Simulation summary

rVV10 gives TiMoTe4 (space group P-6m2) a ΔE_f of -0.34 eV atom⁻¹.
r2SCAN gives TiHfPb₂O₆ (space group P4mm, No. 99) (remark: doubtful: it includes the strain energy of another functional's geometry) a ΔE_f of -2.63 eV atom⁻¹.
PET-OMat-S (machine-learned potential) predicts that Al₂Au₂EuK (space group Cm, No. 8) has a ΔE_f of -0.37 eV atom⁻¹.
PBE+D3(BJ) gives W₂NbTaS₈ (space group Pmm2, No. 25) a ΔE_f of -1.07 eV atom⁻¹.
PET-MAD-S 1.6 (machine-learned potential) predicts that InBP₂ (space group R3m, No. 160) has a ΔE_f of 0.05 eV atom⁻¹.
PET-OMat-S (machine-learned potential) predicts that Mn6SSe4Te (space group P3m1) has a ΔE_f of -0.34 eV atom⁻¹.
RPBE predicts that TaSi₃C₂Ge₂ (space group P3m1, No. 156) (remark: doubtful: it includes the strain energy of another functional's geometry) has a ΔE_f of 0.22 eV atom⁻¹.
PBEsol gives Ta₂C₃ (space group Pnma, No. 62) a ΔE_f of -0.15 eV atom⁻¹.
PBE predicts that V₄Fe₄Si₇ (space group I4/mmm, No. 139) has a ΔE_f of -0.48 eV atom⁻¹.
RPBE predicts that Zn₄Cu₂AuPt (space group Pmmm, No. 47) (remark: doubtful: it includes the strain energy of another functional's geometry) has a ΔE_f of -0.18 eV atom⁻¹.
PBEsol gives In2PAs (space group Cm) a ΔE_f of -0.20 eV atom⁻¹.
SevenNet-0 (machine-learned potential) predicts that Zn₃BN₃ (space group P4/mmm, No. 123) has a ΔE_f of -0.10 eV atom⁻¹.
PBEsol gives Ti₂ZrHfSi₄ (space group Pmmm, No. 47) a ΔE_f of -0.57 eV atom⁻¹.
PET-OMat-S (machine-learned potential) gives HfZrAl6 (space group I4mm) a ΔE_f of -0.43 eV atom⁻¹.
PBE+D3(BJ) gives MoSnTeO₈ (space group P3m1, No. 156) a ΔE_f of -1.37 eV atom⁻¹.
PBEsol gives AlGa₂InS₆ (space group R3, No. 146) a ΔE_f of -0.70 eV atom⁻¹.
PBEsol predicts that Ti2PdPtGeSi (space group Pmm2) has a ΔE_f of -0.82 eV atom⁻¹.
SevenNet-0 (machine-learned potential) gives CrTa₅C₃Si₃ (space group Cm, No. 8) a ΔE_f of -0.41 eV atom⁻¹.
LDA gives TaSi (space group Pnma, No. 62) (remark: doubtful: it includes the strain energy of another functional's geometry) a ΔE_f of -0.45 eV atom⁻¹.
PBEsol gives W2O3Te3 (space group Cmm2) a ΔE_f of -0.78 eV atom⁻¹.
PBE+U gives VAgSr₃O₆ (space group R-3c, No. 167) a ΔE_f of -2.59 eV atom⁻¹.
r2SCAN gives HgMgTe₂ (space group Imma, No. 74) a ΔE_f of -0.47 eV atom⁻¹.
PBEsol gives CdSnSSe (space group R3m, No. 160) a ΔE_f of -0.35 eV atom⁻¹.
PET-OMAD-S (machine-learned potential) gives InGaP₂ (space group C2/m, No. 12) a ΔE_f of -0.04 eV atom⁻¹.
MACE-MPA-0+D3(BJ) (machine-learned potential) predicts that Ba2ZrTiO6 (space group Fm-3m) (started as Fm-3m) has a ΔE_f of -3.39 eV atom⁻¹.
PBE gives Sn₂AuPt (space group P-3m1, No. 164) a ΔE_f of -0.36 eV atom⁻¹.
PBE predicts that CoCaOS (space group Cmcm, No. 63) has a ΔE_f of -1.39 eV atom⁻¹.
r2SCAN predicts that RuHfSr₂O₆ (space group P4/mmm, No. 123) (remark: doubtful: it includes the strain energy of another functional's geometry) has a ΔE_f of -2.81 eV atom⁻¹.
PBEsol gives BeCd₃S₂Se₂ (space group Cmm2, No. 35) a ΔE_f of -0.63 eV atom⁻¹.
r2SCAN predicts that In₃As₂Sb (space group Cm, No. 8) (ordered, space group Cm, 44% unlike pairs) (remark: doubtful: it includes the strain energy of another functional's geometry) has a ΔE_f of -0.32 eV atom⁻¹.
As measured, SnCdP2 (I-42d) has a formation enthalpy of -89.8 kJ/mol. MACE-MPA-0 (machine-learned potential) gives SnCdP₂ chalcopyrite a ΔE_f of -0.11 eV atom⁻¹.
SevenNet-0 (machine-learned potential) gives In5Al3P8 (space group R3m) (R3m order with 12% unlike pairs) a ΔE_f of -0.35 eV atom⁻¹.